DFT results

Ta2NbSe6 [C2/m]
functional: r²SCAN+rVV10
avg. Im ε_inter for λ from 800 to 2500 nm: 14